RPBE//rev-vdW-DF2 predicts that the reaction Ru(Me-amd)2(CO)2(g) + 4 HCOOH(g) → Ru(s) + 4 HCN(g) + 10 CO(g) + 11 H2(g) (Me-amd: N,N'-dimethylacetamidinate) (remark: this method missed its lab check, putting depositions too far uphill) has a reaction energy from total electronic energies of 16.20 eV, a reaction free energy ΔG(T = 200 °C, pi = 1 bar for each gas) of -0.08 eV, a reaction free energy ΔG(T = 300 °C, pi = 1 bar for each gas) of -2.83 eV and a reaction free energy ΔG(T = 400 °C, pi = 1 bar for each gas) of -5.59 eV. r2SCAN+rVV10 gives wurtzite-type AlN with boron on 25% of the cation sites, filling adjoining basal planes sequentially (σ = 0, Al₃₆B₁₂N₄₈ cell, lowest unconstrained +P → −P path found for 48 f.u.) (remark: not checked against measurements) a switching barrier Eb of 62.0 meV per formula unit. HSE06 ΔSCF on r2SCAN+rVV10 geometries gives a surface O atom (bonded to H and 2 Al, and to Ga of the adsorbate; donating 2 H bonds to O; 0.1 Å above the adsorbate-free surface's top heavy atom) beside the adsorbed product of the step O-H* + GaMe3 → O-GaMe2* + CH4 on hydroxylated α-Al₂O₃(0001) (15.3 bridging OH/nm²) (adsorbed at an areal density of 0.73/nm²) (remark: its lab check passed, but had no case like this; the product may have lower forms) a binding energy Eb of the oxygen 1s level with respect to the vacuum level of the surface without adsorbates (calibrated to one measured line) of 535.93 eV and an O 1s core-level shift with respect to the substrate line of 1.77 eV. PBEsol predicts that Mo5 cluster adsorbed on clean AlN(10-10) (unreacted adsorbed state) (remark: the same calculation in r2SCAN+rVV10 missed its lab check; a larger cell may hold a lower, longer shape) has an energy of the heaped or upright form less the flat-lying form of 1.02 eV. ωB97X-D3(BJ) predicts that gaseous Mo(OAc)3⁺ (triplet, cation of: tris(acetato)molybdenum) has a min. Mo-O distance (centre to ligand) of 1.969 angstrom, a maximum Mo–O distance (central atom to ligand) of 2.131 angstrom, a smallest O–Mo–O valence angle of 63 deg and a max. bond angle O-Mo-O of 165 deg. PBEsol ΔSCF on HSE06 geometries gives an O atom (bonded to 1 H at 0.98 Å and 2 Al at 1.82 to 1.91 Å; bonded to the added H; 1.8 Å into the amorphous Al2O3 from the interface) at an O vacancy with added 2 H (charge +4; 1.6 Å into the amorphous Al2O3 from the interface) in a stack of amorphous InGaZn₄O₇ capped with amorphous Al₂O₃ (remark: atoms' shifts narrowly missed their lab check; one small model of the interface; includes a wider rearrangement of the stack; atoms move off their sites; the passivant doesn't stay bonded at the defect; includes this model's interface dipole) an O 1s chemical shift from the average binding energy in the bulk-like region of the amorphous InGaZn₄O₇ in the absence of the defect of 3.41 eV, an O 1s initial-state shift with respect to the average binding energy in the interior of the amorphous InGaZn₄O₇ without the defect of 1.84 eV and a core-hole relaxation contribution to the O 1s chemical shift vs. the defect-free a-InGaZn₄O₇ interior average of 1.57 eV. PBE0-D3(BJ) gives the gas-phase reaction InH2(NHMe) → InH2 + NHMe a length of the In-N bond to the dissociating ligand before dissociation of 2.012 angstrom, a total WMBO to the leaving ligand of 1.03, a relaxed force constant of the cleaved bond, before cleavage of 302 N/m, a q_Bader(LG), reactant (LG = leaving group) of -0.53 e and an electronic bond dissociation energy without fragment relaxation of 301 kJ mol⁻¹. LAK on r2SCAN geometries predicts that a Ga atom (bonded to 4 O; 3.09 Å from the defect) at interstitial H (charge +1; as a hydroxyl; nearest metals Zn at 2.3 Å, Ga at 2.4 Å, Zn at 2.8 Å, In at 3.0 Å and Ga at 3.1 Å) in amorphous InGaZnO₄ (remark: such values missed their lab check; a learned potential made the glass; the structure isn't a minimum in HSE06; includes a lasting rearrangement of the glass) has a ⁷¹Ga quadrupole coupling C_Q (eQV_zz/h) of -5.5 MHz. r2SCAN on r2SCAN+rVV10 geometries predicts that the reaction Si-O + HBr → Si-Br + H-O of one molecule with one Si-O bond in organosilicate glass (SiCOH) with 25% of its bridges as Si-CH₂-Si (Si₃₂C₁₆O₄₈H₃₂ model) (one typical bond, r = 1.62 Å, θ(Si–O–Si) = 136°, nearest neighbors of attacked Si: 4 O, of leaving O: 2 Si) (remark: not checked against measurements; the glass is a bond-switching model) has an insertion energy of the intact molecule from the gas phase to a site beside the bond in the empty glass of 0.65 eV. r²SCAN predicts that an O atom (neighbours Zn at 1.97 Å (which has 3 O), Zn at 1.99 Å (4 O), Zn at 2.00 Å (4 O), In at 2.33 Å (6 O); 2.31 Å from the defect) at an O vacancy (charge +1; the missing O was bonded to 4 Zn; nearest metals Zn at 1.8 Å, Zn at 1.8 Å, Zn at 1.9 Å, Zn at 2.1 Å and Ga at 3.4 Å) in amorphous In-Ga-Zn oxide (In:Ga:Zn = 5:1:6) (remark: a learned potential made the glass; it may ionize in a larger cell; this form is never the stable one in HSE06) has a s contribution to the local spin moment in the PAW sphere of 0.005 electrons and an α minus β p-electron population in the atom's PAW sphere of 0.037 electrons. PBEsol on r2SCAN geometries gives substitutional S on the Cu site at the maximum of the generalized stacking fault energy (GSFE) curve for 1/6[11-2] slip on the (111) plane in Cu (Fm-3m) (remark: not checked against measurements) a segregation energy at the site closest to the fault plane (negative = bound) of -0.179 eV. r2SCAN molecular dynamics gives the recoil ejection of O from the surface of initially bare TiN(100), then modified (N replaced by O: 5.6 per nm²) (9.549 eV primary knock-on atom O, 0.16 Å deeper than the outermost atom, 5 O–Ti bonds to the slab, directed along the normal toward vacuum, 0.71 nm² cell, 0 K, one simulation) an outward z-displacement of O at time 5.07 fs of 0.54 angstrom, an outward z-displacement of O at time 10.37 fs of 1.08 angstrom, an outward z-displacement of O at time 15.19 fs of 1.52 angstrom, an outward z-displacement of O at time 21.84 fs of 2.05 angstrom, an outward z-displacement of O at time 29.98 fs of 2.58 angstrom and an outward z-displacement of O at time 38.12 fs of 3.03 angstrom. RPBE//r2SCAN+rVV10 predicts that the reaction SiHCl3(g) → SiCl3* + H* (dissociative adsorption) at the two atoms of one dimer (bare Ge and bare Ge) on otherwise H-covered Si(001)-2×1 (2.36 nm² cell) (remark: r2SCAN+rVV10 missed its lab check on barriers) has an activation barrier relative to the adsorbed state of 0.55 eV, a transition-state energy relative to the separated reactants of 0.91 eV, a reverse barrier of 1.85 eV and an Ea,overall (largest energy increase from any state to a later one) of 0.91 eV. CCSD(T)//ωB97X-D3(BJ) predicts that gaseous AlHI2 (name: hydridodiiodoaluminium) has an ionisation energy (vertical) of 9.71 eV and an ionization energy (adiabatic) of 9.42 eV. binary-encounter-Bethe (BEB) theory on Hartree-Fock orbitals with an ωB97M-V threshold predicts that gaseous TaF5(SMe2) (name: (dimethyl sulfide)pentafluorotantalum) (remark: not checked against measurements; Hartree-Fock's electronic state may differ from DFT's) has an electron-impact ionization rate constant (Maxwellian EEDF, Te = 2 eV) of 1.2e-16 m³/s, an electron-impact ionization rate constant (Maxwellian EEDF, Te = 3 eV) of 1.2e-15 m³/s, an electron-impact ionization rate constant (Maxwellian EEDF, Te = 5 eV) of 1.1e-14 m³/s and an electron-impact ionization rate constant (Maxwellian EEDF, Te = 10 eV) of 7.4e-14 m³/s. r²SCAN gives Hf₀.₅Zr₀.₅O₂ in the polar orthorhombic Pca2_1 phase (film orientation (001), biaxial strain +3%, alloy model: one Hf₁₆Zr₁₆O₆₄ SQS, domain state: single, tensor axes: 1 = long axis, 3 = P direction from the fluorite reference) (remark: not checked against measurements) an e33 of -2.67 C/m2, an e31 of -4.81 C/m2, an e32 of -2.57 C/m2, an e15 of -0.93 C/m2 and an e24 of 0.22 C/m2. harmonic transition-state theory on RPBE//rev-vdW-DF2 gives CHCHC(a) → CHC(a) + CH(a), CoSi(100), Co/Si termination a base-10 logarithm of the forward reaction rate constant in s⁻¹ at 200 °C of -5.1, a base-10 logarithm of the forward reaction rate constant in s⁻¹ at 300 °C of -1.9, a base-10 logarithm of the forward reaction rate constant in s⁻¹ at 400 °C of 0.5 and a log10(k_rev/s⁻¹) at 300 °C, per site at unit coverages of 3.8. RPBE on r2SCAN+rVV10 geometries gives one Ru atom on free-standing monolayer 1H-MoS2 with two S vacancies, one in each face and as close as they can be, at 4% biaxial tension (remark: the same calculation in r2SCAN+rVV10 missed its lab check) an E_ads at the most favorable site, referenced to the isolated atom, positive for binding of 4.70 eV, a relative energy of the permeation transition state (reference: isolated atom) of -3.70 eV, a lowest-energy-site energy with respect to an adatom on the pristine monolayer of -2.22 eV and an energy at the through-sheet saddle point with respect to an adatom on the defect-free sheet of -1.23 eV. HSE06 gives oxygen vacancy in amorphous In–Ga–Zn–O (In:Ga:Zn = 10:1:1) (177-atom model no. 5) (remark: a learned potential made the glass; not checked against measurements; the RPA puts such levels lower in energy) an energy of the conduction band minimum relative to the (+2/0) transition level, between each charge state's most favourable site of -0.41 eV. r2SCAN + spin-orbit coupling gives SrRu₂As₂ (I4/mmm) (r2SCAN-relaxed structure) a ⟨vF⟩ of 5.52 ×10⁵ m/s. DD-RSH-CAM predicts that a Mo_{Ge} center in rutile GeO₂ (P4₂/mnm) has a maximum stable charge state, q_max of 2 e and a lowest charge state that is stable of -1 e. TASK on r2SCAN geometries predicts that heavily bismuth-doped 3C-SiC (F-43m) with 1.56% silicon-site substitution (7.6×10²⁰ cm⁻³) (periodic dopants in the neutral charge state, lattice vectors of the r2SCAN-relaxed undoped host, spin-orbit effects omitted) (remark: not checked against measurements) has a Fermi energy measured from the bottom of the conduction band for rigid filling of the undoped host bands with as many electrons of 0.450 eV and a Fermi-level density of states N(EF) for the same number of electrons in rigid host bands of 2.7e+21 per eV per cm³. rev-vdW-DF2 predicts that a 2-atom Pt cluster on a free monolayer of MoS2, with one top S in 16 missing (lowest form found, unreacted with the surface) (remark: the same calculation in r2SCAN+rVV10 missed its lab check; a much lower form may have been missed; the program warned about an electronic state; the flat form isn't level) has an Eb = (E_slab + n E_atom − E_cluster/slab)/n of 4.56 eV. ωB97X-D3(BJ) gives gaseous SiMe(OSiH3)⁻ (doublet, anion of: methyl(siloxo)silicon) a Si–C distance (center to ligand) of 1.943 angstrom, a Si–O distance (center to ligand) of 1.773 angstrom and a C-Si-O angle (at the central atom) of 95 degrees.